Simulation summary

interstitial O at the asymmetric 70° grain boundary (10 -6 -4 1)/(8 -6 -2 -9) in hcp Ru (site ranked 130 of 137 from the most stable by a learned potential, 0.99 solute atoms per nm²) was studied in DFT (r2SCAN), where its smallest distance between an oxygen atom and any ruthenium atom equals 1.91 Å, its Bader partial charge on the O solute equals -0.97 e and its atomic volume of the O solute (Voronoi) equals 9.7 Å^3.
Within r2SCAN+rVV10, wurtzite AlN co-doped with Zn (16.7% of cation sites) and Zr (16.7% of cation sites) ((0001) film at -3% biaxial strain, one quasi-random Al32Zn8Zr8N48 cell) is found to have a mean in-plane Born effective charge of Al (plane normal to c) of 2.64 e, a mean BEC of Al along c of 2.74 e, a mean in-plane Born effective charge of Zn (plane normal to c) of 1.75 e, a mean BEC of Zn along c of 1.94 e, a mean in-plane Born effective charge of Zr (plane normal to c) of 4.02 e and a mean BEC of Zr along c of 4.21 e.
tBuOH adsorbed on bare monoclinic HfO2(-111) (coverage 0.76 per nm², intact) was studied in HSE06-D3//r2SCAN+rVV10 (remark: at best metastable, as a reacted form is lower in r2SCAN+rVV10), where its adsorption energy, defined as E(adsorbate/surface) − E(surface) − E(free adsorbate) equals -1.72 eV.
pseudomorphic Rh/Ir(100) was studied in rev-vdW-DF2 (remark: the same calculation in r2SCAN+rVV10 missed its lab check on wetting), where its formation energy per atom of monolayer 1 relative to the unstrained bulk metal (negative = wetting) equals -0.28 eV, its film growth energy per atom for monolayer 2, referenced to the relaxed bulk metal equals 0.06 eV, its film growth energy per atom for monolayer 3, referenced to the relaxed bulk metal equals 0.01 eV, its formation energy of the first monolayer per unit area, from the bulk metal and the bare substrate equals -0.59 J m-2, its monolayer binding energy per adatom, relative to atoms in vacuum, for the first ML (> 0 if bound) equals 6.39 eV and its energy change per atom on swapping the first monolayer with the substrate's outermost layer equals 0.28 eV.
the gas-phase ion-pair formation e⁻ + SiMe3Br → SiMe3⁺ + Br⁻ + e⁻ was studied in PBE0-D3(BJ)//ωB97X-D3(BJ) (remark: not checked against measurements), where its 0 K thermochemical limit for the reaction equals 7.23 eV.
A C atom (bonded to 3 F and C; one of 2 alike) of intact adsorbed hexafluoroacetylacetone (enol) on Mo(110) with half a monolayer of O adsorbed at three-fold hollows in a (2×1) pattern (coverage 0.89 per nm²) was studied in r2SCAN+rVV10 (remark: at best metastable, as a reacted form is lower), where its shortest C–F bond length equals 1.33 Å, its largest bond length d(C–F) equals 1.36 Å, its bond length d(C-C) equals 1.52 Å and its height h above the top non-H atom of the adsorbate-free slab equals 2.2 Å.
Within LAK on r2SCAN geometries, an O atom (bonded to 1 In and 2 Ga; 3.05 Å from the defect) at an O vacancy holding two H (charge 0; as two H on metals; the missing O was bonded to 1 In and 2 Ga; nearest metals Ga at 1.6 Å, In at 2.2 Å, Ga at 2.5 Å, Zn at 2.9 Å and Ga at 3.6 Å) in InGaZnO4 (amorphous, low density, 5.53 g/cm³) (remark: such values missed their lab check; a learned potential made the glass) is found to have a NQCC C_Q for ¹⁷O of 3.16 MHz.
The etch step (*O)Si(OH)3 + HF(g) → *OH + SiF(OH)3(g) (HF breaking the last Si-O back bond; once the site has reacted with 2 H2O) on OH-terminated amorphous SiO2 (4.1 OH nm⁻²) (at the Si that starts bonded to O at 1.61, O at 1.61, O at 1.63 and O at 1.65 Å, whose 1.63 Å bond breaks, 1.45 nm² cell) was studied in r2SCAN+rVV10 (remark: one patch of a glass that a learned potential made; one site of one small amorphous model; the surface is metastable, as it has a lower form), where its product O-H bond length (new bond) equals 0.98 Å.